First-principles data

BaInAlTe4 in P4/nbm, at 300 K | r²SCAN+rVV10 | lattice thermal conductivity: 1.8 W m⁻¹ K⁻¹ | isotopically pure lattice thermal conductivity: 1.8 W m⁻¹ K⁻¹ | lattice thermal conductivity of a polycrystal with 100 nm grains: 1.2 W m⁻¹ K⁻¹ | lattice component of thermal diffusivity: 1.7 mm²/s | heat capacity at constant volume (Cv): 1.07 MJ/(m³ K) | heat-capacity-weighted anharmonic phonon linewidth as a percentage of frequency: 1.4
TbAsSe in Pnma, at 300 K | r²SCAN (remark: metallic, and in good metals electrons carry most of the heat; the lattice part leaves out scattering by electrons, so may be too high) | lattice thermal conductivity κL of an individual 100 nm crystallite along the a axis: 2.0 W m⁻¹ K⁻¹ | single-grain lattice thermal conductivity κl (b axis, 100 nm grain): 6.3 W m⁻¹ K⁻¹ | grain-interior phonon thermal conductivity parallel to c at 100 nm grain size: 5.3 W m⁻¹ K⁻¹
ZnGa2Te2Se2 in P1 | r²SCAN+rVV10 | ΔEf: -0.59 eV/atom
CdGeO3 perovskite in Pnma | r²SCAN | one-dimensional r.m.s. amplitude of vibration of cadmium atoms at 0 K: 0.035 Å | one-dimensional r.m.s. amplitude of vibration of germanium atoms at 0 K: 0.033 Å | one-dimensional r.m.s. amplitude of vibration of oxygen atoms at 0 K: 0.054 Å
Ba-Mg-Bi compound Ba2MgBi2 in Ibam | r²SCAN + spin-orbit coupling (remark: The undoped crystal's own electrons and holes change the coefficient by 10 μV/K or more up to 10¹⁸ per cm³ at 600 K and up to 10¹⁹ at 900 K, and the second set's often at heavier doping and lower temperature too. Those values hang on the gap, and on giving electrons and holes the same relaxation time. r2SCAN usually makes a gap too narrow. HSE06 gives these bands a gap of 0.51 eV) | Seebeck coefficient S of the undoped material at 300 K: 36 μV K⁻¹ | Seebeck coefficient S of the undoped material at 600 K: 4 μV K⁻¹ | Seebeck coefficient S of the undoped material at 900 K: -11 μV K⁻¹
zircon-type YAsO4, electron carriers | HSE06 + spin-orbit coupling | Seebeck coefficient at 300 K and a carrier concentration of 1e+18 cm⁻³: -396 μV K⁻¹ | Seebeck coefficient at 300 K and a carrier concentration of 1e+19 cm⁻³: -206 μV K⁻¹ | Seebeck coefficient at 300 K and a carrier concentration of 1e+20 cm⁻³: -65 μV K⁻¹
InF2 in C2/c, electrons | HSE06 + spin-orbit coupling | Seebeck coefficient at 600 K and a carrier concentration of 1e+18 cm⁻³: -500 μV K⁻¹ | Seebeck coefficient at 600 K and a carrier concentration of 1e+19 cm⁻³: -304 μV K⁻¹ | Seebeck coefficient at 600 K and a carrier concentration of 1e+20 cm⁻³: -128 μV K⁻¹
barium erbium nickel oxide BaEr2NiO5 in Immm, for T = 300 K | r²SCAN+U | 50% thermal conductivity accumulation frequency: 66 cm^-1 | 90% thermal conductivity accumulation frequency: 270 cm^-1